Within r2SCAN meta-GGA, NdNiSi3 (space group I4mm, No. 107) is found to have a theoretical band gap of 0.00 eV.